Computed values

| crystal | symmetry | case | functional | remark | result |
|---|---|---|---|---|---|
| attack of water on silicon (modeled by the Si(SiH3)2(OH)-H cluster), aided by H3PO4(aq), with rupture of the Si–H bond | - | plus 3 explicit H2O, etchant conc. 1 M, proceeding associatively | ωB97M-V/SMD//B3LYP-D4 | this method missed its lab check | electronic energy of the pre-reaction complex with respect to the separated reactants -37.9 kJ/mol; TS1 electronic energy relative to infinitely separated reactants (Si-O bond forming, 2 H transfers) 39.4 kJ/mol; relative electronic energy of the first intermediate (adduct, separated reactants = 0) 26.9 kJ/mol; electronic energy of the second saddle point (H transfer) relative to the separated-reactant asymptote 48.2 kJ/mol; relative electronic energy of the second intermediate (adduct, separated reactants set to zero) 41.0 kJ/mol; electronic energy of the third transition state relative to the separated reactants (Si-H breaks and H transfer) 54.9 kJ/mol |
| Al8SbAs7 | F-43m | interstitial C, an ordered alloy | hybrid DFT (HSE06) | a lower state may be missing; this method missed its lab check | highest thermodynamically stable charge state 1 e |
| extra Au atom in organosilicate glass (SiCOH) with CH2 as a quarter of its bridges | - | charge q = +1, E_F − E_VBM = E_g/2, mean of the per-cell minimum-energy sites | HSE06 on r2SCAN geometries | not checked against measurements; the glass is a bond-switching model | solution energy relative to an isolated Au atom 0.38 eV |
| clean p(2×2)-reconstructed Si0.5Ge0.5(100) surface with asymmetric dimers | - | surface Ge atom (bonded to 2 Ge, and to O of the adsorbate; 0.1 Å above the adsorbate-free surface's top heavy atom) beside reacted H2O2 (split into OH (on Ge and Si) and OH (on Si)), adsorption density 0.82 nm⁻² | r2SCAN+rVV10 | one random arrangement of the alloy; other products may be lower | minimum Ge–Ge bond length 2.53 Å; longest Ge-Ge bond distance 2.54 Å; r(Ge_surf–O_ads) 2.14 Å |
| θ-CuAl2(001)/WC-type TaN(0001) coincidence interface with Al and Ta terminations respectively, Cu on an Al site | - | interface area per antisite atom 1.08 nm², commensurate at 3:15 surface cells, 15° twist, TaN strains 0.1% / -3.7% | DFT (r2SCAN) | not checked against measurements; an idealized interface, with no sites tried inside the TaN | segregation energy at the most stable site, relative to a substitutional site in bulk CuAl2 (negative = favorable segregation) -0.51 eV |
| F on O's site in amorphous In-Zn oxide (In:Zn = 1:2) | - | at an O site originally bonded to Zn at 1.95 Å, Zn at 1.98 Å, In at 2.17 Å, In at 2.28 Å | HSE06 (relaxed in HSE06) | a learned potential made the glass; not checked against measurements; one site in one model; may include the glass's own relaxation | Fermi level, counted upwards from the conduction band minimum, at which the ion takes two electrons and parts into a neutral O vacancy and a distant ion (charge +1) 0.91 eV |
| β-Ga2O3 | C2/m | In on Ga's site next to S on O's site, charge +1, spin 1/2, on the O site with 3 Ga at a mean 1.91 Å and the Ga site with 6 O at a mean 2.00 Å, about C1 symmetry, nucleus: O with 3 Ga at 1.89 to 2.09 Å, 2.39 Å from the atom with the most spin | hybrid DFT (HSE06) | this charge is never the stable one | smallest-magnitude principal value of the ¹⁷O hyperfine tensor -41.1 MHz; intermediate-magnitude principal value of the ¹⁷O hyperfine tensor -42.3 MHz; principal component of A(¹⁷O) with the largest absolute value -217 MHz; core correction A_1c to the ¹⁷O Fermi-contact hyperfine coupling 49.9 MHz |
| layered hexagonal ZnO with Y donors on 12.5% of the cation sublattice and compensating metal-site vacancies on 6.25% of it, flat layers imposed | - | cell and ions relaxed to zero stress, single Zn39Y6O48 SQS cell | DFT (LDA) | not checked against measurements | ΔE relative to wurtzite 121.6 meV per formula unit |
| Ge | - | antimony–vacancy pair (E center), charge -1, S = 1, close to C₃ᵥ site symmetry, experimental lattice parameters | PBEsol on HSE06 geometries | the ground state is unsure; probably depends on the cell's size | total spin population on the Ge atoms 1.99 electrons; total spin population on the Sb atoms 0.01 electrons |
| OH-terminated amorphous HfO2 (6.7 OH nm⁻²) | - | O atom (in C6H17HfN2O; bonded to H and Hf; donating an H bond to O) of the adsorbed product of the step O-Hf(NEtMe)3* + H2O → O-Hf(NEtMe)2(OH)* + HNEtMe (earlier: Hf(NEtMe)4 binds at O-H and loses NEtMe as HNEtMe), adsorption density 0.84 nm⁻² | r2SCAN ΔSCF on r2SCAN+rVV10 geometries | not checked against measurements; one small patch, and a learned potential made the glass; the product may have lower forms | ΔE_B(O 1s) relative to O bound to 2 H in H2O(g) -4.68 eV; initial-state contribution to the O 1s core-level shift relative to O bonded to 2 H in gas-phase H2O -1.34 eV; O 1s final-state shift (screening part only) vs. O bonded to 2 H in H2O(g) -3.34 eV |
| a-InGaZnO (In:Ga:Zn = 1:2:1) | - | In atom (neighbours O at 2.09, 2.11, 2.15, 2.17 and 2.34 Å; nearest metal Ga at 3.04 Å; 4.83 Å from the defect) at an O vacancy with two H 2.4 and 2.7 Å away (charge +1; as H2; the missing O was bonded to 1 In, 1 Ga and 1 Zn; the metals nearest to the vacant site are Ga at 2.0 Å, Zn at 2.0 Å, In at 2.9 Å, Ga at 3.1 Å and Ga at 3.2 Å) | DFT (r2SCAN) | a learned potential made the glass; this form is never the stable one in HSE06 | l = 0 component of the spin population in the atom's PAW augmentation sphere 0.004 electrons; α minus β p-electron population in the atom's PAW sphere 0.000 electrons; d-projected spin population within the atomic PAW sphere 0.000 electrons |
| wurtzite GaN | P63mc | Pb on Ga's site, charge 0, spin 1/2, about C3v symmetry, nucleus: N with 3 Ga at 1.92 to 1.93 Å and 1 Pb at 2.23 Å, 3.66 Å from the atom with the most spin, mean of 3 alike | PBEsol on HSE06 geometries | - | ¹⁴N isotropic hyperfine coupling constant 45.0 MHz; ¹⁴N anisotropic hyperfine constant b (A∥ = a + 2b) 7.38 MHz; C_Q(¹⁴N) 0.12 MHz; atomic spin population (Voronoi partitioning) 0.152 electrons |